DFT results

Sn₅S₂Se₂Te [R3m, rhombohedral], -2.4% biaxial strain parallel to (101̄0) / GGA-PBEsol / volume per atom 25 Å^3/atom
RbScO2 [P63/mmc] / TPSSh / calculated minimum direct band gap 5.003 eV
Sr2Sb2O5 [C2/m] / N12 (remark: without LO-TO splitting) / highest phonon wavenumber at q = 0 (without LO–TO splitting) 653 cm^-1
RbKBr2 [Fm-3m] / r²SCAN / lattice parameter a 8.116 Å / volumetric mass density 3.533 g/cm3 / mean nearest-neighbour distance 3.514 Å